{"formula": "In2AlSb3 (100) surface", "sg": "I-4m2, tetragonal", "case": "film thickness 6.8 Å", "xc": "WC", "electron affinity [eV]": 4.52}
{"formula": "zinc-blende InSb", "sg": "F-43m", "case": "(110) surface, 11.5 Å film", "xc": "PBE", "electron affinity [eV]": 3.90, "measured": "electron affinity = 4.59 eV (single crystal, (110) face, photoelectric threshold minus gap)"}